Nb₂O₅ with an amorphous structure, one H2O molecule, at the migration bottleneck of one glass model, centred 1.68 Å from the nearest atom before gas insertion, tightest contact 1.69 Å from guest H to host O by r2SCAN+rVV10 (remark: not checked against measurements; a learned potential made the glass; bonds of the glass change; for the intact gas, which may also react with the glass; what the saddle joins is unconfirmed; the barrier is only a lower bound for its path; one of the path's saddles is unconfirmed, so the barrier may be too low; a lower path may be missing; counted from a lower form of the glass) -> activation energy for diffusion, from the most stable site to the top of the easiest path through the glass 1.78 eV
GeSe₂ with an amorphous structure, one N2 molecule by r2SCAN+rVV10 (remark: not checked against measurements; a learned potential made the glass; in some cells counted from a lower form of the glass, or the top is approximate, as no saddle converged) -> 5-cell median of the bottleneck energy on the easiest diffusion path through the glass, relative to the most stable site 0.82 eV, ZPVE-corrected diffusion energy barrier (top of the easiest percolation path through the glass, lowest-energy site taken as zero, median over 5 cells) 0.82 eV
Al₂SiO₅ with an amorphous structure, one Ne atom, at one cell's bottleneck, in a ring of 4 Al, 2 Si and 6 O atoms, centred 1.43 Å from the nearest atom of the undisturbed glass, closest contact Ne to O 2.23 Å by r2SCAN on r2SCAN+rVV10 geometries (remark: not checked against measurements; a learned potential made the glass; counted from a lower form of the glass) -> activation energy for diffusion, from the most stable site to the top of the easiest path through the glass 1.85 eV
InGaZnO₄ with an amorphous structure, one Kr atom, at one cell's bottleneck, in a ring of 3 Ga, 2 In, 1 Zn and 6 O atoms, centred 0.95 Å from the nearest atom of the undisturbed glass, closest contact Kr to Zn 2.45 Å by r2SCAN on r2SCAN+rVV10 geometries (remark: not checked against measurements; a learned potential made the glass; bonds of the glass change; one of the path's saddles is unconfirmed, so the barrier may be too low; a lower path may be missing; the energy may include a settling of the glass) -> activation energy for diffusion, from the most stable site to the top of the easiest path through the glass 2.63 eV
Ta₃N₅ with an amorphous structure, one Ar atom, at one cell's bottleneck, in a ring of 5 Ta and 5 N atoms, centred 1.78 Å from the nearest atom of the undisturbed glass, closest contact Ar to N 2.44 Å by r2SCAN+rVV10 (remark: not checked against measurements; a learned potential made the glass; bonds of the glass change; a lower path may be missing; counted from a lower form of the glass) -> activation energy for diffusion, from the most stable site to the top of the easiest path through the glass 4.18 eV
TiSi₂O₆ with an amorphous structure, one Kr atom, at one cell's bottleneck, in a ring of 3 Ti, 4 Si and 7 O atoms, centred 2.19 Å from the nearest atom of the undisturbed glass, closest contact Kr to O 2.66 Å by r2SCAN on r2SCAN+rVV10 geometries (remark: not checked against measurements; a learned potential made the glass; counted from a lower form of the glass) -> activation energy for diffusion, from the most stable site to the top of the easiest path through the glass 1.94 eV